{"formula": "K5Pu3O12", "sg": "P-62m", "xc": "r²SCAN+U", "calculated energy gap E_g in the insulating spin channel [eV]": 2.07}
{"formula": "PdLaSb", "sg": "No. 186", "xc": "r²SCAN+rVV10", "remark": "metallic, and in good metals electrons carry most of the heat", "ratio of bulk modulus to shear modulus": 2.35, "longitudinal wave velocity [km s⁻¹]": 4.08, "speed of sound (transverse waves) [km s⁻¹]": 2.13, "mean sound speed [km s⁻¹]": 2.38, "Debye temperature T_D [K]": 242, "minimal lattice thermal conductivity (k_min) [W m-1 K-1]": 0.54}
{"formula": "Pu3BiTl3Se8", "sg": "No. 166", "xc": "r²SCAN+rVV10", "occupation n_6d per Pu atom": 2.2, "occupation n_5f per Pu atom": 5.2, "barycentre of the filled part of the Pu 5f band referenced to the Fermi energy [eV]": -1.19, "occupation n_4p per Se atom": 4.4, "barycentre of the filled part of the Se 4p band referenced to the Fermi energy [eV]": -2.45}
{"formula": "PdRhBa6", "sg": "No. 12", "xc": "r²SCAN+rVV10", "elastic stiffness constant C46 [GPa]": -1.1}
{"formula": "Ru2Mn2Ba6Na2O17", "sg": "No. 194", "xc": "r²SCAN+U", "convex hull distance ΔE_hull [meV atom⁻¹]": 0.0, "calculated density [g/cm³]": 5.54}
{"formula": "Ga2In2Sr", "sg": "No. 139", "xc": "r²SCAN", "real part of the dielectric function at 633 nm": 0.43, "imaginary permittivity ε″ at 633 nm": 30}
{"formula": "LuB6O12H3", "sg": "No. 161", "xc": "r²SCAN", "atomic volume [Å3/atom]": 9.4}
{"formula": "Zn2AuMg8", "sg": "No. 71", "xc": "r²SCAN", "elastic stiffness constant C44 [GPa]": 46.5, "elastic stiffness constant C55 [GPa]": 23.2, "elastic stiffness constant C66 [GPa]": 51.7}
{"formula": "Ga6RhCa2", "sg": "No. 12", "xc": "r²SCAN", "width of the energy range where the principal components of Re ε differ in sign [eV]": 0.00, "⟨ε_2^inter⟩ (800–2500 nm)": 43}
{"formula": "Pt6Ba2AsP", "sg": "No. 166", "xc": "r²SCAN", "shear modulus [GPa]": 34.0, "tensile modulus [GPa]": 93.5, "Poisson ratio": 0.38, "calculated density [g/cm³]": 12.3, "bulk modulus of elasticity [GPa]": 125, "A^U": 0.35}
{"formula": "PtIrHfMg", "sg": "No. 119", "xc": "r²SCAN", "imaginary dielectric function ε_2 (interband only) at 0.5 eV": 30, "imaginary dielectric function ε_2 (interband only) at 0.75 eV": 37, "imaginary dielectric function ε_2 (interband only) at 1 eV": 31, "imaginary dielectric function ε_2 (interband only) at 1.25 eV": 29, "imaginary dielectric function ε_2 (interband only) at 1.5 eV": 27, "imaginary dielectric function ε_2 (interband only) at 2 eV": 17}
{"formula": "Ni4ZnAl5", "sg": "P4/mmm", "xc": "r²SCAN", "density of electronic states at ε_F [per eV per atom]": 0.30}
{"formula": "KNaAl2O(AsO4)2", "sg": "Pnma", "xc": "r²SCAN", "mean Bader effective charge Q_B of K [e]": 0.89, "mean Bader effective charge Q_B of Na [e]": 0.91, "mean Bader effective charge Q_B of Al [e]": 2.60, "mean Bader effective charge Q_B of As [e]": 2.83, "mean Bader effective charge Q_B of O [e]": -1.41}
{"formula": "CrScNa2S4", "sg": "No. 10", "xc": "HSE06", "calculated band gap E_g [eV]": 2.37}
{"formula": "W2GdTlO8", "sg": "No. 15", "xc": "r²SCAN", "average Bader volume of Tl [Å^3]": 25.5, "average Bader volume of Gd [Å^3]": 14.2, "average Bader volume of W [Å^3]": 9.2, "average Bader volume of O [Å^3]": 13.1}
{"formula": "GdPtP", "sg": "P-6m2", "xc": "r²SCAN", "density of electronic states at ε_F [per eV per atom]": 0.28}
{"formula": "SrPbSn2Cl8", "sg": "P-1", "xc": "r²SCAN+rVV10", "minimum tin–chlorine bond distance d_min [Å]": 2.61, "minimum lead–chlorine bond distance d_min [Å]": 2.88, "minimum strontium–chlorine bond distance d_min [Å]": 2.88}
{"formula": "Y2IrSn6", "sg": "Cmmm", "xc": "r²SCAN", "wavelength of the dip in R(λ) [nm]": 480, "R_min at the reflectivity dip [%]": 48}
{"formula": "Ni3Y4Si", "sg": "No. 25", "xc": "r²SCAN", "electric field gradient V_zz at Si [×10²¹ V/m²]": -1.17, "asymmetry parameter of the electric field gradient at Si": 0.07}
{"formula": "Mg2Na3SbSe6", "sg": "No. 12", "xc": "HSE06", "calculated smallest valence-to-conduction band separation at the same k-point [eV]": 1.25, "calculated band gap with SOC [eV]": 1.08, "calculated smallest direct gap including spin–orbit coupling (SOC) [eV]": 1.14}
{"formula": "Pb2CdO2Cl2", "sg": "C2/m", "xc": "r²SCAN + SOC", "VB spin splitting [meV]": 0.00, "VB spin-splitting coefficient α [eV Å]": 0.00, "spin-orbit-induced spin splitting in the conduction band [meV]": 0.00, "spin-splitting parameter α of the conduction band [eV Å]": 0.00}
{"formula": "Na6ZnBr6Cl2", "sg": "Fm-3m", "xc": "r²SCAN+rVV10", "energy spacing of the two uppermost valence bands [eV]": 0.00}
{"formula": "BeNa6S4", "sg": "No. 186", "xc": "r²SCAN", "m_e* [mₑ]": 0.41}
{"formula": "ZnLaF5", "sg": "No. 15", "xc": "r²SCAN", "ratio of bulk modulus to shear modulus": 3.31, "longitudinal wave velocity [km s⁻¹]": 5.13, "speed of sound (transverse waves) [km s⁻¹]": 2.38, "mean sound speed [km s⁻¹]": 2.68, "Debye temperature T_D [K]": 315, "minimal lattice thermal conductivity (k_min) [W m-1 K-1]": 0.86}